First-principles data

monoclinic CsLiCdO2 (C2/m), neutral Cd vacancy defect, 30-atom cell, μ_i = μ_i(pure element)
functional: r²SCAN
defect formation enthalpy ΔH_f: 4.21 eV

monoclinic LaAlTa2O8 (Cm), neutral Al vacancy defect, 48-atom cell, μ_i = μ_i(pure element)
functional: MACE-MPA-0+D3(BJ) (machine-learned potential)
defect formation enthalpy ΔH_f: 7.76 eV

TaNb2 (Cmmm), neutral Ta-on-Nb antisite (next to 4 Nb and 4 Ta), 24-atom cell, Ta-rich
functional: HSE
remark: doubtful: it includes the strain energy of another functional's geometry
defect formation enthalpy ΔH_f: -0.06 eV

hexagonal manganese (P63/mmc), neutral Mn vacancy (site 2 of 2), 36-atom cell, μ_i = μ_i(pure element)
functional: N12
remark: doubtful: it includes the strain energy of another functional's geometry
defect formation enthalpy ΔH_f: 2.62 eV

monoclinic TlZnCl3 (Cc), neutral Cl vacancy defect (site 3 of 3), 30-atom cell, μ_i = μ_i(pure element)
functional: r²SCAN
defect formation enthalpy ΔH_f: 3.76 eV

triclinic InGa6AlSb8 (P1), neutral Sb vacancy defect (site 7 of 8), 32-atom cell, μ_i = μ_i(pure element)
functional: r²SCAN
defect formation enthalpy ΔH_f: 3.25 eV

InSnSe3, neutral Sn-on-Se antisite in a sheet, 30-atom cell, from the pure elements
functional: r²SCAN
defect formation enthalpy ΔH_f: 0.81 eV

RbBeCl3 (C2/m), neutral H interstitial, 30-atom cell, from the pure elements
functional: rev-vdW-DF2
remark: doubtful: it includes the strain energy of another functional's geometry
defect formation enthalpy ΔH_f: 2.45 eV

orthorhombic Zr2Ru3PdSi3 (Amm2), neutral Ru vacancy defect (site 2 of 2), 36-atom cell, μ_i = μ_i(pure element)
functional: LDA
remark: doubtful: it includes the strain energy of another functional's geometry
defect formation enthalpy ΔH_f: 1.79 eV

monoclinic KH3O2 (P21/c), neutral O vacancy defect (3-fold site), 24-atom cell, μ_i = μ_i(pure element)
functional: MACE-MPA-0 (machine-learned potential)
defect formation enthalpy ΔH_f: 4.39 eV

Al3PAsSb (C222), neutral Sb vacancy (site 2 of 2), 72-atom cell, from the pure elements
functional: LDA
remark: doubtful: it includes the strain energy of another functional's geometry
defect formation enthalpy ΔH_f: 2.24 eV

orthorhombic Nb2WSi6 (C222), neutral antisite Nb on the W sublattice, 36-atom cell, μ_i = μ_i(pure element)
functional: mBEEF
remark: doubtful: it includes the strain energy of another functional's geometry
defect formation enthalpy ΔH_f: -0.88 eV

tetragonal Ba2SrAg2 (P4/mbm), neutral Ag vacancy defect, 30-atom cell, μ_i = μ_i(pure element)
functional: r²SCAN
defect formation enthalpy ΔH_f: 0.76 eV

cubic AgSnSb (F-43m), neutral H in an interstitial position, 24-atom cell, μ_i = μ_i(pure element)
functional: HSE
remark: doubtful: it includes the strain energy of another functional's geometry
defect formation enthalpy ΔH_f: 1.11 eV

defect stannite ZnGa2Se4 (I-42m), neutral Ga vacancy, 35-atom cell, from the pure elements
functional: LDA
remark: doubtful: it includes the strain energy of another functional's geometry
defect formation enthalpy ΔH_f: 4.30 eV

YSc4AlN6 (Pm), neutral Al-on-Sc antisite (site 2 of 4), 24-atom cell, from the pure elements
functional: vdW-DF-cx
remark: doubtful: it includes the strain energy of another functional's geometry
defect formation enthalpy ΔH_f: 2.07 eV

tetragonal Ba2La4Sb3O2 (I4/mmm), neutral interstitial O, 33-atom cell, μ_i = μ_i(pure element)
functional: r²SCAN
defect formation enthalpy ΔH_f: -4.09 eV

triclinic Pb7SnSe3Te5 (P1), neutral antisite Se on the Pb sublattice (site 5 of 7), 32-atom cell, μ_i = μ_i(pure element)
functional: GGA-PBEsol
defect formation enthalpy ΔH_f: 1.94 eV

orthorhombic La5IrGa2 (Pbam), neutral La vacancy defect (next to 1 Ir), 32-atom cell, μ_i = μ_i(pure element)
functional: HSE
remark: doubtful: it includes the strain energy of another functional's geometry
defect formation enthalpy ΔH_f: 2.91 eV

triclinic Pb4Cd3SeTe6 (P-1), neutral H in an interstitial position, 28-atom cell, μ_i = μ_i(pure element)
functional: PET-OMAD-S (machine-learned potential)
defect formation enthalpy ΔH_f: 0.77 eV

tetragonal Ti2Ni2Cu2InAl (P-4m2), neutral antisite Cu on the Ti sublattice (14-fold site), 32-atom cell, μ_i = μ_i(pure element)
functional: r²SCAN
defect formation enthalpy ΔH_f: 1.42 eV

TmNiSb (F-43m), neutral Sb-on-Ni antisite, 24-atom cell, from the pure elements
functional: HSE
remark: doubtful: it includes the strain energy of another functional's geometry
defect formation enthalpy ΔH_f: -11.37 eV

YSc5InN7 (Cm), neutral N vacancy (site 2 of 7), 28-atom cell, from the pure elements
functional: rMS-RPBEl
remark: doubtful: it includes the strain energy of another functional's geometry
defect formation enthalpy ΔH_f: 2.56 eV

MgRh2PdB (P4/mmm), neutral B vacancy, 30-atom cell, from the pure elements
functional: MACE-MPA-0 (machine-learned potential)
defect formation enthalpy ΔH_f: 1.15 eV